Calculations on hexagonal Co7 Fe1 (#187) with MEAM (force field) yield a single-crystal elastic constant C44 of 62.96 GPa, a Poisson's ratio from the Hill-averaged bulk and shear moduli of 0.331, a longitudinal sound velocity vl (polycrystalline) of 5.958 km/s, a transverse wave speed cT in a polycrystalline solid of 2.992 km/s and a θD from the mean sound velocity of 446.8 K.

Calculations on trigonal Al1 C1 Cr1 Ti1 (#164) with PET-OMat-S (machine-learned potential) yield a single-crystal elastic constant C44 of 119.1 GPa, a Poisson's ratio from the Hill-averaged bulk and shear moduli of 0.195, a longitudinal sound velocity vl (polycrystalline) of 7.903 km/s, a transverse wave speed cT in a polycrystalline solid of 4.866 km/s and a θD from the mean sound velocity of 688.1 K.